[SevenNet-0 (machine-learned potential)] YbRuS3 (space group Pnma) (remark: doubtful: it relaxed to a cell whose proportions differ from the given one's by over 8%): volume = 17.3 Å³/atom
[r2SCAN meta-GGA] ordered Mo0.5W0.5O3 (space group P4mm, tetragonal): volume = 14.1 Å³/atom